* Σ5(310) grain boundary in copper with sulfur segregated to interstitial site 1: r²SCAN (on a learned potential's structure, coarse mesh) average segregation energy per defect -0.721 eV
* a Σ13(320) grain boundary in Ir with its tight atom taken out: PET-MAD (a learned potential) average segregation energy per defect -0.595 eV, grain boundary formation energy 2.34 J m⁻², excess volume per unit grain boundary area 0.510 Å
* Ru (20-23) GB with V_Ru (tight site): PET-MAD (a learned potential) average segregation energy per defect -1.99 eV, grain boundary formation energy 1.67 J m⁻², excess volume per unit grain boundary area 0.253 Å
* a Σ9(114) grain boundary in W with Si in hole 1 and C in hole 3: DFT (r2SCAN) average segregation energy per defect -1.67 eV, grain boundary formation energy 0.102 J m⁻², excess volume per unit grain boundary area 0.864 Å, resistance-area product 1.728 fΩ m²